Simulation summary

| Crystal | Symmetry | System | Method | Remark | Result |
|---|---|---|---|---|---|
| MgCa$_{5}$S$_{6}$ | C2/m | substitutional In impurity at the Ca site (In$_\text{Ca}$) (site 1 of 3), with 20% indium | DFT (PBEsol) | doubtful | total spin magnetic moment of the cell 0.146 Bohr magnetons; maximum spin magnetic moment on a single atom 0.046 Bohr magnetons |
| Pd$_{5}$Mg$_{2}$P$_{2}$ | P4/mmm | substitutional Li impurity at the Pd site (Li$_\text{Pd}$) (14-fold site), 1/20 substitution | DFT (PBEsol) | - | D(E) averaged from about 0.4 eV below to about 0.4 eV above E$_{F}$ 0.263 states/eV per atom |
| Fe$_{3}$Ti$_{2}$Sb$_{2}$ | R3m | substitutional Bi impurity at the Sb site (Bi$_\text{Sb}$) (13-fold site), 1/8 substitution | PBE0 | - | theoretical widest DOS gap near the Fermi level E$_{F}$ 2.387 eV; theoretical energy gap between occupied and unoccupied states 2.387 eV |
| WVGe$_{4}$ | P4/mmm | (1 1 0) face, film 9.3 angstroms in thickness | PET-OMat-S (machine-learned potential) | - | surface energy per unit area 1.44 J/m² |
| NbRb$_{2}$O$_{3}$F | - | (100) film, ~10 Å thick, outermost Rb replaced by K | HSE06 hybrid DFT | - | theoretical band gap E$_{g}$ 2.08 eV |
| LaScP | I4/mmm | - | TASK | - | D(E) averaged from about 0.2 eV below to about 0.2 eV above E$_{F}$ 1.024 states/eV per atom |
| Al$_{3}$MnZr$_{3}$Si$_{2}$ | P$\bar{6}$2m | (10$\bar{1}$0) face, film 17.0 angstroms in thickness | r2SCAN meta-GGA | - | surface energy per unit area 1.67 J/m² |
| BaCuO2 | P4/mmm | neutral Cu vacancy, 32-atom cell | DFT (PBEsol) | - | D(E) averaged from about 0.4 eV below to about 0.4 eV above E$_{F}$ 0.601 states/eV per atom |
| BiLa$_{3}$Se$_{2}$ | P$\bar{3}$m1 | substitutional S impurity at the Se site (S$_\text{Se}$), 1/8 substitution | PET-OMAD-S (machine-learned potential) | - | energy of substitution -0.33 eV |
| Zn$_{2}$Pd$_{5}$Mg | I4/mmm | - | DFT (PBEsol) | without LO-TO splitting | ω$_{max}$(Γ) 267 1/cm |
| TiWNiCu | P4mm | - | HISS | - | D(E) averaged from about 0.4 eV below to about 0.4 eV above E$_{F}$ 0.478 states/eV per atom; degree of spin polarisation around E$_{F}$ 17.88 %; maximum spin magnetic moment on a single atom 0.693 Bohr magnetons |
| Co$_{2}$GdB$_{2}$ | - | (101) film, ~10 Å thick | BEEF-vdW | - | work function 4.93 eV |
| NiRhMg$_{4}$ | P4/mmm | (1 1 0) face, film 4.4 angstroms in thickness | r2SCAN meta-GGA | - | work function 3.77 eV |
| La3AgAl3Ge2 | P-62m | (10-10) surface, 18.9 Å film | r2SCAN meta-GGA | - | theoretical band gap E$_{g}$ 0.00 eV |
| AgCd2GaS2Se2 | Cm | Cl substituting for Se (next to 3 Cd and 1 Ga), 1 in 8 | HSE06 hybrid DFT | - | energy of substitution 0.38 eV |
| Tl2Pt2O7 | Fd-3m | Ga substituting for Tl, 1 in 8 | r2SCAN meta-GGA | - | length of lattice vector a 10.14 Å; average distance from the dopant site to its 8 nearest neighbors 2.298 Å; relative variation of the volume per atom -1.432 % |
| Y2Ir6B | Fm-3m | - | HSE06 hybrid DFT | - | volume 15.1 A^3/atom |
| Ga$_{2}$S$_{2}$Te | I4$_{1}$md | substitutional Sn impurity at the S site (Sn$_\text{S}$), 1/16 substitution | M08-SO | - | theoretical widest DOS gap near the Fermi level E$_{F}$ 3.918 eV; theoretical energy gap between occupied and unoccupied states 3.918 eV |
| ZnRu$_{2}$W | P4/mmm | - | MACE-MPA-0 (machine-learned potential) | without LO-TO splitting | ω$_{max}$(Γ) 213 1/cm |
| CuIrMg$_{4}$ | P4/mmm | (1 1 0) face, film 9.1 angstroms in thickness | HSE03 | - | work function 4.02 eV |
| Zn4SSe3 | Cm | (010) surface, 3.9 Å film | HSE06 hybrid DFT | - | theoretical smallest direct gap 3.549 eV |
| V$_{3}$B$_{3}$C | Cmcm | (0 0 1) face, film 7.4 angstroms in thickness | r2SCAN meta-GGA | - | theoretical band gap E$_{g}$ 0.00 eV |
| Sn$_{7}$Ni$_{4}$Sr$_{4}$Si | Cm | - | r2SCAN meta-GGA | - | volume 23.6 A^3/atom |
| ZnLiRbSe$_{2}$ | I$\bar{4}$m2 | - | vdW-DF-C09 | - | volume 23.5 A^3/atom |